Calculated properties

Crystal, Space group, Case, Method, Remark, Substitution energy [eV]
Ta, Im-3m, "Fe substituting for Ta, 1 in 32", PBE, -, 0.01
HfZr3CN3, P3m1, "P substituting for C, 1 in 4", optB88-vdW, doubtful: it includes the strain energy of another functional's geometry, 1.23
trigonal ScInN2, "P-3m1, trigonal", "Sn substituting for In (Sn_In) (site 2 of 2), 1 in every 9 substituted", LDA, -, 0.35
trigonal NbWSSe3, "P3m1, trigonal", "As substituting for Se (As_Se) (site 1 of 3), 1 in every 12 substituted", optB88-vdW, doubtful: it includes the strain energy of another functional's geometry, 1.76
La3YO6, P3m1, "N substituting for O (site 3 of 6), 1 in 18", WC, doubtful: it includes the strain energy of another functional's geometry, 5.08
rhombohedral Zr2CN, "R-3m, rhombohedral", "Cl substituting for C (Cl_C), 1 in every 8 substituted", PBEsol, -, 0.79
Sn2CGe, Cm, "B substituting for Sn (next to 1 C), 1 in 18", SevenNet-l3i5 (machine-learned potential), -, -0.25
trigonal TaPtSe4, "P-3m1, trigonal", "Fe substituting for Pt (Fe_Pt), 1 in every 4 substituted", PET-OMat-S (machine-learned potential), doubtful: it includes the strain energy of another functional's geometry, 0.48
InGa5As6, P3m1, "Ge substituting for Ga (site 2 of 5), 1 in 20", PBEsol, doubtful, 1.01
trigonal ZrSiC2, "P3m1, trigonal", "As substituting for C (As_C) (site 2 of 6), 1 in every 24 substituted", PBEsol, -, 0.37
MgZnO2, C2, "Ga substituting for Zn (site 3 of 3), 1 in 9", r2SCAN, doubtful: it includes the strain energy of another functional's geometry, 0.54
SiSSe, -, "I substituting for Se (I_Se) in a sheet, 1 in every 12 substituted", PET-OMat-S (machine-learned potential), -, 0.42
trigonal Nb2WCN2, "P3m1, trigonal", "P substituting for C (P_C), 1 in every 4 substituted", PET-MAD-S 1.6 (machine-learned potential), -, 1.21
trigonal Hf2TiSe6, "P-3m1, trigonal", "vanadium substituting for Ti, 1 in every 4 substituted", PBE+D3(BJ), -, 1.68
orthorhombic Ga4P3As, "Amm2, orthorhombic", "Zn substituting for Ga (Zn_Ga) (next to 2 As and 2 P), 1 in every 16 substituted", PBE+D3(BJ), doubtful: it includes the strain energy of another functional's geometry, 0.86
3C-SiC, -, "B substituting for C (B_C), 1 in every 27 substituted", MS2, doubtful: it includes the strain energy of another functional's geometry, 2.50
trigonal Si6CGe5, "P3m1, trigonal", "Sb substituting for Ge (Sb_Ge) (site 1 of 5), 1 in every 15 substituted", LDA, doubtful: it includes the strain energy of another functional's geometry, 1.03
ScHf5, P-62m, "Nb substituting for Sc, 1 in 6", PET-MAD-S 1.6 (machine-learned potential), -, 0.55
Tl2PdCl4, P4/mmm, "Cd substituting for Tl, 1 in 8", PET-OMAD-S (machine-learned potential), -, 0.56
trigonal Ti3NbAl2C2, "P3m1, trigonal", "S substituting for C (S_C) (next to 3 Nb and 3 Ti), 1 in every 8 substituted", LDA, doubtful: it includes the strain energy of another functional's geometry, 0.06
PdNiSi, P31m, "Ge substituting for Si (next to 6 Ni and 3 Pd), 1 in 9", r2SCAN, -, 0.83
monoclinic Si5GeN8, "Pm, monoclinic", "O substituting for N (O_N) (site 1 of 8), 1 in every 16 substituted", PBE, -, -0.10
KFe2As2, I4/mmm, "Pt substituting for Fe, 1 in 10", SevenNet-0 (machine-learned potential), -, -0.61
tetragonal Ga2SbP, "P-4m2, tetragonal", "Te substituting for P (Te_P), 1 in every 8 substituted", PBE+D4, doubtful: it includes the strain energy of another functional's geometry, 0.58
monoclinic TaNb3Sb4, "Cm, monoclinic", "Zr substituting for Nb (Zr_Nb) (site 2 of 4), 1 in every 12 substituted", PBE, -, -0.91
Ba2CuO2Cl, R-3m, "Pd substituting for Cu, 1 in 4", PBEsol, -, 1.24
hexagonal WMoS4, "P-6m2, hexagonal", "Nb substituting for W (Nb_W), 1 in every 4 substituted", r²SCAN+D3(BJ), -, -0.86
W2Mo2Te5SSe2, Cm, "As substituting for Te (site 4 of 5), 1 in 10", r2SCAN, doubtful: it includes the strain energy of another functional's geometry, 0.60
tetragonal MoGeSi, "I4mm, tetragonal", "Re substituting for Mo (Re_Mo), 1 in every 9 substituted", PET-MAD-S 1.6 (machine-learned potential), -, 0.54
hexagonal TaSiC2, "P63mc, hexagonal", "P substituting for C (P_C) (next to 3 Si and 1 Ta), 1 in every 16 substituted", MACE-MPA-0 (machine-learned potential), -, -0.23
GeTiO4, P-421m, "Sc substituting for Ti, 1 in 4", r2SCAN, -, 1.49
tetragonal LaC2, -, "N substituting for C (N_C), 1 in every 16 substituted", PBEsol, -, -1.75